Simulation summary

crystal & symmetry & case & method & E$_{onset}$ (α = 10 μm⁻¹) [eV] & reflectivity R(λ = 589 nm) [%] & refractive index at a wavelength of 589 nm & optical constant k at λ = 589 nm & refractive index at a wavelength of 193 nm & optical constant k at λ = 193 nm \\
\hline
SiCl4 & I-43m & at 1.5 GPa & r2SCAN+rVV10 & 6.787 & 7.156 & 1.730 & 0.000 & 2.175 & 0.008 \\